Crystal, Space group, Case, Theory, Remark, Result
organosilicate glass (SiCOH) with 25% of the bridging O atoms replaced by CH2 (Si32C16O48H32 supercell), -, "one NO molecule, at the minimum-energy site of one simulation cell, centre 2.93 Å from the closest atom of the guest-free glass, closest contact N···O = 2.76 Å", rev-vdW-DF2 on r2SCAN+rVV10 geometries, not checked against measurements; the glass is a bond-switching model; the search can miss sites where the gas takes an electron or reacts, E(host + dissolved gas) − E(host) − E(free gas) -0.31 eV
hexagonal pentatitanium trisilicide, P63/mcm, "Na_{Si} center, Δμ_i ≤ 0 and vacancy E_f ≥ 0 as the only bounds on the rich limits, no limits from other compounds", RPBE on r2SCAN geometries, not checked against measurements, dissolution energy of Na from bulk Na (Ti-rich) 3.52 eV; dissolution energy of Na from bulk Na (Si-rich) 5.52 eV
one excess Cd atom in organosilicate low-k dielectric (SiCOH) with 1/4 of bridges as CH2, -, "charge state +2, E_F at midgap, averaged over the lowest-energy site of each cell", HSE06 on r2SCAN geometries, not checked against measurements; the glass is a bond-switching model, E_sol (ref. free Cd atom) 3.07 eV
interstitial Ir in amorphous TiN, -, "initially placed in the largest voids and relaxed, averaged over sites", RPBE on r2SCAN geometries, not checked against measurements; a learned potential made the glass, E_sol (ref. bulk Ir) 1.00 eV
amorphous SiO2 structure of typical density obtained via bond-switching moves, -, "one CO molecule, at the minimum-energy site of one simulation cell, centre 3.26 Å from the closest atom of the guest-free glass, closest contact C···O = 3.13 Å", r2SCAN on r2SCAN+rVV10 geometries, not checked against measurements; the glass is a bond-switching model, E(host + dissolved gas) − E(host) − E(free gas) -0.11 eV
cubic tungsten mononitride, Pm-3m, "F bound to the N vacancy, F with 4 W and 8 N neighbors, including N vacancy formation, chemical potentials from gaseous F2 for F and the pure element for N", r2SCAN+rVV10 on rescaled r2SCAN geometries, not checked against measurements, energy of solution ΔE_sol (ZPE not included) -1.31 eV; ΔE_sol (with r2SCAN ZPE correction) -1.28 eV
hydrogenated amorphous silicon carbonitride (SiCN:H) with 21% H (modelled as Si46N32C26H28), -, "one CO molecule, at one cell's lowest site, centred 2.35 Å from the nearest atom of the undisturbed glass, closest contact C to H 2.28 Å", r2SCAN+rVV10, "not checked against measurements; the glass is a bond-switching model; for the intact gas, which may also react with the glass", E(host + dissolved gas) − E(host) − E(free gas) -0.20 eV; ΔZPE of dissolution 0.04 eV
interstitial Ru in amorphous Ni55W45, -, "initially placed in the largest voids and relaxed, averaged over sites", RPBE on r2SCAN geometries, not checked against measurements; a learned potential made the glass, "E_sol (ref. bulk Ru) 0.08 eV; insertion energy at the transition state of the easiest hop, with respect to bulk Ru 2.32 eV"
Si40O70 model of amorphous SiOₓ with x = 1.75, -, "one H2O molecule, at the minimum-energy site of one simulation cell, centre 2.5 Å from the closest atom of the guest-free glass, closest contact H···O = 1.88 Å", r2SCAN on r2SCAN+rVV10 geometries, not checked against measurements; the glass is a bond-switching model, E(host + dissolved gas) − E(host) − E(free gas) -0.41 eV
cubic titanium mononitride, Fm-3m, Na_{Ti} center, r²SCAN, not checked against measurements, dissolution energy of Na with elemental bulk Na and Ti as reference states 2.89 eV
cubic platinum dialuminide, Fm-3m, "H_{i} center, lowest-energy site, H coordinated by 1 Pt, relative to gas-phase H2", RPBE on rescaled r2SCAN geometries, not checked against measurements, energy of solution ΔE_sol (ZPE not included) 0.77 eV; ΔE_sol (with r2SCAN ZPE correction) 0.80 eV
TaC, Fm-3m, interstitial Ag, optB86b-vdW on r2SCAN geometries, not checked against measurements; it pushes an atom of C off its site, "dissolution energy of Ag, referenced to bulk Ag 10.41 eV"
an extra Cu atom in densified amorphous SiO2, -, "charge +1, Fermi level at mid-gap, mean over cells' lowest sites", DD-PBE0 on r2SCAN geometries, not checked against measurements; the glass is a bond-switching model, E_sol (ref. free Cu atom) -2.02 eV
hydrogenated amorphous carbon (a-C:H) with 36% H (modelled as C96H54), -, "one triplet O2 molecule, at one cell's lowest site, centred 2.88 Å from the nearest atom of the undisturbed glass, closest contact O to H 2.67 Å", rev-vdW-DF2 on r2SCAN+rVV10 geometries, not checked against measurements; the glass is a bond-switching model; the search can miss sites where the gas takes an electron or reacts; another electronic state may be lower, E(host + dissolved gas) − E(host) − E(free gas) -0.39 eV
"added In atom in organosilicate glass (SiCOH), methyl-to-silicon ratio 2:3", -, "charge state +1, E_F at midgap, averaged over the lowest-energy site of each cell", DD-PBE0 on r2SCAN geometries, not checked against measurements; the glass is a bond-switching model, E_sol (ref. free In atom) -1.86 eV
cubic scandium trialuminide, Pm-3m, "Ru_{Al} center, Δμ_i ≤ 0 and vacancy E_f ≥ 0 as the only bounds on the rich limits, no limits from other compounds", r²SCAN, not checked against measurements, dissolution energy of Ru from bulk Ru (Al-rich) -0.56 eV; dissolution energy of Ru from bulk Ru (Sc-rich) -1.22 eV
TaN, P-6m2, "C trapped at a vacancy of N, C next to 6 Ta, including the vacancy's formation, C taken from CH4 with release of H2, removed N referred to the pure element", r2SCAN+rVV10 on rescaled r2SCAN geometries, not checked against measurements, energy of solution ΔE_sol (ZPE not included) 2.86 eV; ΔE_sol (with r2SCAN ZPE correction) 2.31 eV
"an extra Cu atom in hydrogenated amorphous silicon, with 10% H", -, "charge 0, mean over cells' lowest sites", r²SCAN, not checked against measurements; a learned potential made the glass; charge or spin leaves the guest in some cells; the glass settled further in some cells, E_sol (ref. bulk Cu) 0.14 eV; E_sol (ref. free Cu atom) -3.75 eV
NbB2, P6/mmm, Cu on Nb's site, optB86b-vdW on r2SCAN geometries, not checked against measurements, dissolution energy of Cu with elemental bulk Cu and Nb as reference states 2.72 eV
cubic hafnium mononitride, Fm-3m, "Ti_{Hf} center, Δμ_i ≤ 0 and vacancy E_f ≥ 0 as the only bounds on the rich limits, no limits from other compounds", RPBE on r2SCAN geometries, not checked against measurements, dissolution energy of Ti from bulk Ti (Hf-rich) -0.40 eV; dissolution energy of Ti from bulk Ti (N-rich) -1.17 eV
ZrO2 glass, -, "one H2 molecule, at the minimum-energy site of one simulation cell, centre 2.45 Å from the closest atom of the guest-free glass, closest contact H···O = 2.38 Å", PBE0-D3(BJ) on r2SCAN+rVV10 geometries, "not checked against measurements; a learned potential made the glass; for the intact gas, which may also react with the glass", E(host + dissolved gas) − E(host) − E(free gas) 0.02 eV
cubic cobalt disilicide, Fm-3m, "Mo_{Si} center, Δμ_i ≤ 0 and vacancy E_f ≥ 0 as the only bounds on the rich limits, no limits from other compounds", RPBE on r2SCAN geometries, not checked against measurements, dissolution energy of Mo from bulk Mo (Co-rich) -0.01 eV; dissolution energy of Mo from bulk Mo (Si-rich) 0.61 eV
extra Al atom in organosilicate glass (SiCOH) with one methyl group to three Si, -, "charge state +1, E_F at midgap, averaged over the lowest-energy site of each cell", r²SCAN, not checked against measurements; the glass is a bond-switching model, E_sol (ref. bulk Al) 0.72 eV; E_sol (ref. free Al atom) -2.86 eV
ZrN, Fm-3m, "interstitial F, most stable site, F next to 4 Zr and 4 N, F taken from HF with release of H2", r2SCAN+rVV10 on rescaled r2SCAN geometries, not checked against measurements, energy of solution ΔE_sol (ZPE not included) 2.50 eV; ΔE_sol (with r2SCAN ZPE correction) 2.48 eV
tetragonal Ta4N3, I4/mmm, "Cu_{N} center, ordered alloy, lowest-energy inequivalent site", PBEsol on r2SCAN geometries, not checked against measurements, solution energy of Cu relative to bulk Cu and N2 5.90 eV
WC, P-6m2, "H trapped at a vacancy of W, H next to 1 C, including the vacancy's formation, H taken from H2 gas, removed W referred to the pure element", r²SCAN, not checked against measurements, energy of solution ΔE_sol (ZPE not included) 6.13 eV; solution energy E_sol including zero-point energy 6.25 eV
WSi2, I4/mmm, Ag on Si's site, r²SCAN, not checked against measurements; may not be converged with the cell's size, dissolution energy of Ag with elemental bulk Ag and Si as reference states 2.84 eV
Si4O5N2 glass, -, "one NO molecule, at the minimum-energy site of one simulation cell, centre 2.69 Å from the closest atom of the guest-free glass, closest contact N···O = 2.72 Å", rev-vdW-DF2 on r2SCAN+rVV10 geometries, not checked against measurements; a learned potential made the glass; the search can miss sites where the gas takes an electron or reacts, E(host + dissolved gas) − E(host) − E(free gas) -0.17 eV
interstitial Bi in amorphous Al2O3, -, "charge state +1, E_F at midgap, averaged over the lowest-energy site of each cell", r2SCAN+rVV10 on r2SCAN geometries, not checked against measurements; a learned potential made the glass, E_sol (ref. bulk Bi) 2.60 eV; E_sol (ref. free Bi atom) 0.06 eV
GeS2 glass, -, "one He atom, at the minimum-energy site of one simulation cell, centre 3.29 Å from the closest atom of the guest-free glass, closest contact He···S = 3.29 Å", rev-vdW-DF2 on r2SCAN+rVV10 geometries, not checked against measurements; a learned potential made the glass, E(host + dissolved gas) − E(host) − E(free gas) -0.04 eV
interstitial Si in amorphous TaN, -, "initially placed in the largest voids and relaxed, averaged over sites", r²SCAN, not checked against measurements; a learned potential made the glass; the glass settled further at some sites, E_sol (ref. bulk Si) 0.65 eV
"Li interstitial in hydrogenated amorphous silicon carbonitride (a-SiCN:H, 39 at.% H)", -, "charge state +1, E_F at midgap, averaged over the lowest-energy site of each cell", PBEsol on r2SCAN geometries, not checked against measurements; the glass is a bond-switching model; the glass settled further in some cells, E_sol (ref. bulk Li) -0.57 eV; E_sol (ref. free Li atom) -2.25 eV